aqueous-phase rupture of the Si–O linkage by H3PO4 in zirconium silicate modeled as the cluster Si(OH)3-OZr(OH)3, extra explicit waters: 3, etchant: 1 M, mechanism: associative by r²SCAN-D4/SMD//B3LYP-D4 (remark: this method missed its lab check; includes the metal's uptake of water; the metal may hold too few waters; forms with a further bridge, which can be much lower, were left out) -> Gibbs free energy of the product complex relative to the separated reactants at 25 °C -37.8 kJ/mol
wet-etch step in which HF in water breaks the Sn-O bond of the SnO2 cluster model Sn(OH)3-OSn(OH)3, extra explicit waters: 4, etchant: 1 M, path: new group binds to the metal first by r²SCAN-D4/SMD//B3LYP-D4 (remark: this method missed its lab check; includes the metal's uptake of water; the metal may hold too few waters; forms with a further bridge, which can be much lower, were left out) -> Gibbs free energy of the product complex relative to the separated reactants at 25 °C -125.5 kJ/mol